{"compound": "AgCl(100) surface", "system": "reaction Ag(CH3)* → Ag vacancy + Ag(CH3)(g) at a top Ag atom (originally bonded to 4 Cl), surface area of 1.81 nm² per cell", "method": "r²SCAN+rVV10", "remark": "not checked against measurements; includes a rearrangement of the surface; the whole slab distorted, so it may not be the real surface", "desorption energy of the etch product [eV]": 2.54}
{"compound": "chlorinated m-HfO₂(1̄11) with 9.2 Cl/nm²", "system": "reaction Hf(acac)2* + 2 Cl* → Hf vacancy + HfCl2(acac)2(g) at a top Hf atom (originally bonded to 4 O and 3 Cl), surface area of 1.31 nm² per cell", "method": "RPBE//r²SCAN+rVV10", "remark": "not checked against measurements; includes the strain of a crowded layer; may include a rearrangement of the surface", "desorption energy of the etch product [eV]": -1.36}
{"compound": "amorphous GaF3", "system": "reaction Ga(hfac)2* + F* → Ga vacancy + GaF(hfac)2(g) at a top Ga atom (originally bonded to 5 F), 1.39 nm² cell", "method": "r²SCAN+rVV10", "remark": "not checked against measurements; crowded by its periodic images; one site of one small amorphous model", "desorption energy of the etch product [eV]": 2.83}
{"compound": "a-HfF₄", "system": "reaction Hf(acac)* + 3 F* → Hf vacancy + HfF3(acac)(g) at a top Hf atom (originally bonded to 6 F), surface area of 1.39 nm² per cell", "method": "HSE06-D3(BJ)//r²SCAN+rVV10", "remark": "not checked against measurements; one site of one small amorphous model", "desorption energy of the etch product [eV]": 3.42}
{"compound": "MgCl₂(101̄4) surface", "system": "reaction Mg(NMe3)2* + 2 Cl* → Mg vacancy + MgCl2(NMe3)2(g) at a top Mg atom (originally bonded to 5 Cl), surface area of 1.56 nm² per cell", "method": "ωB97M-V//r²SCAN+rVV10", "remark": "not checked against measurements; a state may be metastable", "desorption energy of the etch product [eV]": 2.22}
{"compound": "SrF2(111)", "system": "reaction Sr(acac)* + F* → Sr vacancy + SrF(acac)(g) at a top Sr atom (originally bonded to 7 F), 1.29 nm² cell", "method": "ωB97M-V//r²SCAN+rVV10", "remark": "not checked against measurements", "desorption energy of the etch product [eV]": 5.96}
{"compound": "F-terminated α-Al₂O₃(0001) (15.3 F/nm²)", "system": "reaction Al(HCOO)2* + F* → Al vacancy + AlF(HCOO)2(g) at a top Al atom (originally bonded to 3 O and 3 F), surface area of 1.37 nm² per cell", "method": "rev-vdW-DF2//r²SCAN+rVV10", "remark": "not checked against measurements", "desorption energy of the etch product [eV]": 2.62}
{"compound": "InF₃(011̄2) surface", "system": "reaction In(Me2amd)2* + F* → In vacancy + InF(Me2amd)2(g) (Me2amd = N,N'-dimethylacetamidinate) at a top In atom (originally bonded to 6 F), surface area of 1.17 nm² per cell", "method": "HSE06-D3(BJ)//r²SCAN+rVV10", "remark": "not checked against measurements; a state may be metastable", "desorption energy of the etch product [eV]": 3.84}
{"compound": "ZrO₂(1̄11) (monoclinic, fluorinated surface, 18.0 F/nm²)", "system": "reaction ZrH4* → Zr vacancy + ZrH4(g) at a top Zr atom (originally bonded to already come out onto the surface, 6.4 Å from its site, and has 6 F), reconstructed surface, 1.33 nm² cell", "method": "r²SCAN+rVV10", "remark": "not checked against measurements; includes a rearrangement of the surface; the surface has many rebuilt forms, and lower ones may exist; the surface is metastable, as it has a lower form", "desorption energy of the etch product [eV]": 4.32}
{"compound": "δ-ZnCl2(100)", "system": "reaction Zn(N2H4)* + 2 Cl* → Zn vacancy + ZnCl2(N2H4)(g) at a top Zn atom (originally bonded to 4 Cl), 1.82 nm² cell", "method": "HSE06-D3(BJ)//r²SCAN+rVV10", "remark": "not checked against measurements", "desorption energy of the etch product [eV]": 2.43}
{"compound": "β-ZrF₄(100) with one extra ZrF₄ unit", "system": "reaction ZrCl2* + 2 F* → ZrF2Cl2(g) at the added Zr atom (originally bonded to 6 F), surface area of 1.54 nm² per cell", "method": "rev-vdW-DF2//r²SCAN+rVV10", "remark": "not checked against measurements", "desorption energy of the etch product [eV]": 1.20}
{"compound": "fluorinated β-Ga₂O₃(010) with 11.6 F/nm²", "system": "reaction Ga(OiPr)* + 2 F* → Ga vacancy + GaF2(OiPr)(g) at a top Ga atom (originally bonded to 3 F and 2 O), surface area of 1.37 nm² per cell", "method": "rev-vdW-DF2//r²SCAN+rVV10", "remark": "not checked against measurements; the surface is metastable, as it has a lower form", "desorption energy of the etch product [eV]": 4.57}
{"compound": "β-ZrF₄ (100) surface", "system": "reaction Zr(TMEDA)* + 4 F* → Zr vacancy + ZrF4(TMEDA)(g) (TMEDA = tetramethylethylenediamine) at a top Zr atom (originally bonded to 6 F), surface area of 1.54 nm² per cell", "method": "rev-vdW-DF2//r²SCAN+rVV10", "remark": "not checked against measurements", "desorption energy of the etch product [eV]": 2.47}
{"compound": "NiCl₂(101̄4) surface", "system": "reaction Ni(OiPr)2* → Ni vacancy + Ni(OiPr)2(g) at a top Ni atom (originally bonded to 5 Cl), surface area of 1.44 nm² per cell", "method": "rev-vdW-DF2//r²SCAN+rVV10", "remark": "not checked against measurements", "desorption energy of the etch product [eV]": 2.51}
{"compound": "a-AlF₃", "system": "reaction Al(Me2amd)2* + F* → Al vacancy + AlF(Me2amd)2(g) (Me2amd = N,N'-dimethylacetamidinate) at a top Al atom (originally bonded to 5 F), surface area of 1.39 nm² per cell", "method": "RPBE//r²SCAN+rVV10", "remark": "not checked against measurements; one site of one small amorphous model", "desorption energy of the etch product [eV]": 1.33}
{"compound": "fluorinated bixbyite In2O3(111), with 3.4 F per nm²", "system": "reaction InH2* + F* → In vacancy + InH2F(g) at a top In atom (originally bonded to 3 O and 3 F), 1.78 nm² cell", "method": "rev-vdW-DF2//r²SCAN+rVV10", "remark": "not checked against measurements; a state may be metastable", "desorption energy of the etch product [eV]": 3.12}